Calculated properties

We ran r2SCAN on Heusler InPd2Sc and found that its electronic DOS in a window of about ±0.4 eV centered on the Fermi energy is 0.493 states/eV per atom.